Calculated properties

GGA-PBEsol run on MnCdMgO3 (P3m1) finished: density = 4.843 g/cm³, mean distance to the nearest neighbour = 2.028 Å, lattice constant a = 3.420 Å, lattice constant c = 16.23 Å, mean distance from the Mn site to its 4 nearest neighbours = 2.027 Å
GGA-PBEsol run on Nb3Rh (Pm-3n), -0.8% biaxial strain in the (001) plane finished: density = 9.634 g/cm³, mean distance to the nearest neighbour = 2.614 Å, shortest distance from Nb to its first shell of neighbours = 2.531 Å, longest distance from Nb to its first shell of neighbours = 3.129 Å, strain normal to the (001) plane = 0.480 %
PBE+D3(BJ) run on SbInSeTe2 (R3m) finished: density = 6.529 g/cm³, mean distance to the nearest neighbour = 2.931 Å, lattice constant a = 4.184 Å, lattice constant c = 28.73 Å, mean distance from the In site to its 6 nearest neighbours = 2.913 Å
GGA-PBE run on RbAu (Pm-3m), +2.25% biaxial strain in the (001) plane finished: density = 6.161 g/cm³, mean distance to the nearest neighbour = 3.671 Å, shortest distance from Au to its first shell of neighbours = 3.671 Å, longest distance from Au to its first shell of neighbours = 3.671 Å, strain normal to the (001) plane = -1.408 %; vs observed: unstrained RbAu (CsCl type, Pm-3m): density 6.78 g/cm³
GGA-PBEsol run on Te4Se5 (P1), P1 order with 44% unlike pairs finished: density = 6.016 g/cm³, mean distance to the nearest neighbour = 2.575 Å, lattice constant a = 6.891 Å, lattice constant b = 6.899 Å, lattice constant c = 6.910 Å
GGA-PBE run on NiRuSi4 (P4/mmm) finished: density = 5.283 g/cm³, mean distance to the nearest neighbour = 2.376 Å, lattice constant a = 3.880 Å, lattice constant c = 5.681 Å, mean distance from the Ni site to its 8 nearest neighbours = 2.361 Å
rev-vdW-DF2 run on Sc2Ge2Te5 (P-3m1), P-3m1 order with 43% unlike pairs finished: density = 5.612 g/cm³, mean distance to the nearest neighbour = 2.876 Å, lattice constant a = 4.119 Å, lattice constant c = 35.17 Å
GGA-PBEsol run on NiCoV6 (Pm-3), +2% uniaxial strain parallel to [001] finished: density = 7.143 g/cm³, mean distance to the nearest neighbour = 2.364 Å, shortest distance from Ni to its first shell of neighbours = 2.564 Å, longest distance from Ni to its first shell of neighbours = 2.611 Å, mean transverse strain = -0.449 %
GGA-PBE run on RhCuO2 (I41/amd) finished: density = 7.584 g/cm³, mean distance to the nearest neighbour = 2.088 Å, lattice constant a = 5.862 Å, lattice constant c = 10.12 Å, mean distance from the Cu site to its 6 nearest neighbours = 2.376 Å
GGA-PBEsol run on Cu3PS4 (Pm) finished: density = 4.225 g/cm³, mean distance to the nearest neighbour = 2.175 Å
LDA run on TiZrN2 (P4/mmm) finished: density = 6.597 g/cm³, mean distance to the nearest neighbour = 2.185 Å, lattice constant a = 3.103 Å, lattice constant c = 4.369 Å, mean distance from the Zr site to its 6 nearest neighbours = 2.191 Å
GGA-PBE run on Sn3Si5 (P3m1) finished: density = 4.027 g/cm³, mean distance to the nearest neighbour = 2.497 Å, lattice constant a = 4.118 Å, lattice constant c = 13.94 Å, mean distance from the Sn site to its 4 nearest neighbours = 2.670 Å
GGA-PBE run on Ag4InGe (P-6m2) finished: density = 8.912 g/cm³, mean distance to the nearest neighbour = 2.807 Å, lattice constant a = 4.770 Å, lattice constant c = 5.853 Å, mean distance from the Ag site to its first shell of neighbours = 2.978 Å
GGA-PBE run on Tl2GaIn2Sb5 (Imm2) finished: density = 6.058 g/cm³, mean distance to the nearest neighbour = 2.817 Å, lattice constant a = 4.671 Å, lattice constant b = 23.34 Å, lattice constant c = 6.621 Å, mean distance from the Tl site to its 4 nearest neighbours = 2.925 Å
PBE+D3(BJ) run on Al6Se5S (Cm) finished: density = 3.387 g/cm³, mean distance to the nearest neighbour = 2.419 Å, lattice constant a = 16.35 Å, lattice constant b = 3.706 Å, lattice constant c = 11.78 Å, β of the conventional cell = 126.0 °
GGA-PBEsol run on CrGaP (P-62m) finished: density = 6.621 g/cm³, mean distance to the nearest neighbour = 2.399 Å, lattice constant a = 6.350 Å, lattice constant c = 3.290 Å, mean distance from the Ga site to its 11 nearest neighbours = 2.651 Å